2H-WSSe, two-dimensional crystal, 3-layer-thick film | LDA (remark: doubtful) | ionization potential 5.91 eV
Ge$_{2}$N$_{2}$O (Cmc2$_{1}$), (0 1 0)-oriented surface, film thickness 5.8 Å | PBE | ionization potential 6.41 eV